Q: What does GGA-PBEsol give for a nitrogen-on-phosphorus substitution (N_P) (next to 2 Ga and 2 In) in InGaPAs in No. 25 (on 1 of 8 sublattice sites)?
A: The energy of substitution is 1.13 eV.